{"compound": "scandium indium sulfide (ScInS2)", "space_group": "#166", "system": "S interstitial", "method": "DD-RSH-CAM", "remark": "further charges may be stable", "transition level above valence band (0/-2) [eV]": 0.57, "transition level below conduction band (0/-2) [eV]": 0.31}
{"compound": "kyawthuite (BiSbO4)", "space_group": "C2/c", "system": "interstitial Sb", "method": "r²SCAN with HSE06 band edges", "remark": "further charges may be stable", "transition level above valence band (+5/+3) [eV]": 1.41, "transition level below conduction band (+5/+3) [eV]": 2.88, "transition level above valence band (+3/+2) [eV]": 3.33, "transition level below conduction band (+3/+2) [eV]": 0.97, "transition level above valence band (+2/+1) [eV]": 3.38, "transition level below conduction band (+2/+1) [eV]": 0.91}
{"compound": "ferroelectric lithium tantalate", "system": "O vacancy", "method": "HSE06", "remark": "further charges may be stable", "transition level above valence band (+2/+1) [eV]": 4.34, "transition level below conduction band (+2/+1) [eV]": 1.06, "transition level above valence band (+1/0) [eV]": 4.59, "transition level below conduction band (+1/0) [eV]": 0.82}
{"compound": "α-gallium nitride", "system": "P–vacancy defect pair (P(N)–V(Ga))", "method": "r²SCAN", "remark": "P_N–v_Ga can rearrange into a lower defect", "transition level above valence band (-1/-2) [eV]": 1.79, "transition level above valence band (-2/-3) [eV]": 2.47}